* Ge3Si (space group R3m), -3% (10-10) biaxial strain: GGA-PBE lowest optical phonon at the zone centre (negative if imaginary) 58.01 cm⁻¹
* lanthanum lutetium oxide (space group P63/mmc): GGA-PBE bulk modulus 131 GPa
* HfZrGe2O8 (space group P2): r²SCAN (remark: doubtful: it includes the strain energy of another functional's geometry) formation energy -2.72 eV per atom
* Au3Cu3In2Sn (space group P3m1): GGA-PBE density of states within about 0.2 eV of the Fermi level 0.360 states/eV per atom